First-principles data

According to r²SCAN, interstitial O (O_i) in rhombohedral Ti3Os5Ge2 in R-3m, No. 166 (remark: may include the filling of a band) has a binding energy of one added O atom of 0.37 eV.